Within RPBE//rev-vdW-DF2, the surface reaction CH<sub>2</sub>C(O)NC_ads → CHC(O)NC_ads + H_ads on single-crystal Ru(10-15) (remark: not checked against measurements) is found to have a reaction energy E<sub>rxn</sub>, non-interacting separate adsorbates of 0.52 eV.